Computed values

| formula | space group | functional | result |
|---|---|---|---|
| SrAg4P2 | R-3m | DFT-r2SCAN | E_form -0.34 eV/atom |
| PtCu | Pm-3m | SCAN | density of states within about 0.2 eV of the Fermi energy 1.197 states/eV per atom; mean carrier speed at the Fermi energy 3.182 10⁵ m/s |